compound & case & theory & remark & Ga 1s binding energy shift in the initial-state approximation, relative to the Ga mean in the pristine film [eV] & initial-state Ga 1s core-level shift (CLS) from the same atom's binding energy in the pristine structure [eV] \\
\hline
amorphous Ga-Zn mixed oxide with a molar Ga-to-Zn ratio of 2:1 & Ga atom (neighbours O at 1.84, 1.90 and 1.94 Å; H at 1.56 Å; nearest metal Ga at 2.98 Å; 1.56 Å from the defect) at an O vacancy holding one H (charge +1; as H on metal; the missing O was bonded to 3 Ga; nearest metals Ga at 1.6 Å, Ga at 2.7 Å, Ga at 3.2 Å, Ga at 3.4 Å and Zn at 3.4 Å) & r2SCAN & not checked against measurements; a learned potential made the glass; without the cell's charged background, about 0.2 eV higher per unit of positive charge; with the core hole its sign may differ & 0.09 & -0.04 \\
amorphous Ga-Zn mixed oxide with a molar Ga-to-Zn ratio of 5:1 & Ga atom (bonded to 5 O; to 4 O without the defect; 3.48 Å from the defect) at an O vacancy (charge +2; the missing O was bonded to 3 Ga; nearest metals Ga at 1.8 Å, Ga at 1.9 Å, Ga at 2.6 Å, Ga at 3.2 Å and Ga at 3.3 Å) & r2SCAN & not checked against measurements; a learned potential made the glass; includes a lasting rearrangement of the glass; without the cell's charged background, about 0.2 eV higher per unit of positive charge; with the core hole its sign may differ & 0.05 & 0.03 \\
amorphous In-Ga mixed oxide with a molar In-to-Ga ratio of 2:1 & Ga atom (bonded to 6 O; 3.60 Å from the defect) at an O vacancy (charge 0; the missing O was bonded to 2 In and 1 Ga; nearest metals Ga at 1.5 Å, In at 1.9 Å, In at 2.4 Å, In at 3.2 Å and Ga at 3.3 Å) & r2SCAN & not checked against measurements; a learned potential made the glass; with the core hole its sign may differ & -0.15 & 0.17 \\
amorphous In-Ga-Zn oxide (In:Ga:Zn = 3:2:1) & Ga atom (bonded to 5 O; 2.55 Å from the defect) at an O vacancy holding one H (charge +1; as H on metal; the missing O was bonded to 1 In, 1 Ga and 2 Zn; nearest metals In at 2.0 Å, Zn at 2.1 Å, Zn at 2.3 Å, Ga at 2.5 Å and In at 3.6 Å) & r2SCAN & not checked against measurements; a learned potential made the glass; includes a lasting rearrangement of the glass; without the cell's charged background, about 0.2 eV higher per unit of positive charge; with the core hole its sign may differ & 0.62 & 0.15 \\
amorphous Ga-Zn oxide (Ga:Zn = 1:1) & Ga atom (bonded to 4 O; 2.94 Å from the defect) at an O vacancy holding one H (charge -1; as H on metal; the missing O was bonded to 1 Ga and 2 Zn; nearest metals Zn at 1.5 Å, Zn at 2.1 Å, Ga at 2.7 Å, Ga at 2.9 Å and Ga at 3.4 Å) & r2SCAN & not checked against measurements; a learned potential made the glass; metals trap two of the electrons; without the cell's charged background, about 0.2 eV higher per unit of positive charge; with the core hole its sign may differ & 0.20 & -0.24 \\
amorphous In-Ga oxide (In:Ga = 1:2) & Ga atom (bonded to 4 O; 2.91 Å from the defect) at an O vacancy (charge 0; the missing O was bonded to 2 In and 1 Ga; nearest metals Ga at 1.4 Å, In at 2.1 Å, In at 2.5 Å, Ga at 2.9 Å and Ga at 3.3 Å) & r2SCAN & not checked against measurements; a learned potential made the glass; with the core hole its sign may differ & -0.09 & 0.12 \\
amorphous In-Ga mixed oxide with a molar In-to-Ga ratio of 1:1 & Ga atom (with a share of the trapped electrons; neighbours O at 1.83, 1.85 and 1.94 Å; nearest metal In at 2.57 Å; 1.59 Å from the defect) at an O vacancy (charge 0; the missing O was bonded to 1 In and 2 Ga; nearest metals In at 1.3 Å, Ga at 1.6 Å, In at 3.5 Å, Ga at 3.5 Å and Ga at 3.5 Å) & r2SCAN & not checked against measurements; a learned potential made the glass; includes a lasting rearrangement of the glass; with the core hole its sign may differ & 0.18 & 0.04 \\
amorphous Ga-Zn oxide (Ga:Zn = 1:5) & Ga atom (bonded to 4 O; 3.98 Å from the defect) at interstitial H (charge +1; as a hydroxyl; nearest metals Zn at 2.4 Å, Zn at 2.5 Å, Zn at 2.5 Å, Zn at 2.6 Å and Zn at 2.6 Å) & r2SCAN & not checked against measurements; a learned potential made the glass; without the cell's charged background, about 0.2 eV higher per unit of positive charge; with the core hole its sign may differ & -0.38 & 0.12 \\
Ga2O3 with an amorphous structure & Ga atom (bonded to 5 O; to 4 O without the defect; 3.11 Å from the defect) at an O vacancy (charge +2; the missing O was bonded to 4 Ga; nearest metals Ga at 2.0 Å, Ga at 2.1 Å, Ga at 2.5 Å, Ga at 2.7 Å and Ga at 3.1 Å) & r2SCAN & not checked against measurements; a learned potential made the glass; without the cell's charged background, about 0.2 eV higher per unit of positive charge; with the core hole its sign may differ & -0.30 & -0.26 \\
amorphous In-Ga mixed oxide with a molar In-to-Ga ratio of 1:5 & Ga atom (with a share of the trapped electrons; neighbours O at 1.80, 1.92 and 2.10 Å; nearest metal Ga at 2.45 Å; 1.82 Å from the defect) at an O vacancy holding one H (charge -1; as H on metal; the missing O was bonded to 1 In and 2 Ga; nearest metals Ga at 1.3 Å, Ga at 1.8 Å, In at 2.4 Å, Ga at 3.1 Å and Ga at 3.6 Å) & r2SCAN & not checked against measurements; a learned potential made the glass; the structure isn't a minimum in HSE06; it may ionize in a larger cell; metals trap two of the electrons, and in HSE06 such forms are almost never as stable as charge +1; without the cell's charged background, about 0.2 eV higher per unit of positive charge; with the core hole its sign may differ & -1.00 & -0.55 \\
amorphous In-Ga-Zn-O (In:Ga:Zn = 4:1:1) & Ga atom (bonded to 5 O; 3.15 Å from the defect) at an O vacancy with one H 2.9 Å away (charge -1; as H on metal; the missing O was bonded to 3 In and 1 Zn; the metals nearest to the vacant site are In at 1.9 Å, In at 2.1 Å, Zn at 2.2 Å, In at 2.2 Å and In at 3.6 Å) & r2SCAN & not checked against measurements; a learned potential made the glass; it may ionize in a larger cell; metals trap two of the electrons, and in HSE06 such forms are almost never as stable as charge +1; without the cell's charged background, about 0.2 eV higher per unit of positive charge; with the core hole its sign may differ & 0.22 & 0.03 \\
amorphous In-Ga-Zn-O (In:Ga:Zn = 4:2:3) & Ga atom (bonded to 4 O; to 5 O without the defect; 3.14 Å from the defect) at interstitial H (charge -1; as H on metal; nearest metals Zn at 1.6 Å, In at 2.0 Å, Zn at 2.7 Å, Zn at 2.8 Å and Zn at 3.1 Å) & r2SCAN & not checked against measurements; a learned potential made the glass; usually not the lowest form at this charge; includes a lasting rearrangement of the glass; without the cell's charged background, about 0.2 eV higher per unit of positive charge; with the core hole its sign may differ & 0.18 & -0.09 \\